DFT results

| Compound | System | Theory | Remark | Average polar displacement of Ta along a [angstrom] | Site-averaged Ta polar displacement δb [angstrom] | Mean Ta polar displacement ⟨uc⟩ [angstrom] |
|---|---|---|---|---|---|---|
| perovskite modification of KTaO3 | coherently strained (001) film, biaxial ε∥ = -1%, P4mm symmetry, referred to pseudocubic axes with b ≥ a | r2SCAN+rVV10 | not checked against measurements; functionals disagree on how polar it is | 0.000 | 0.000 | 0.052 |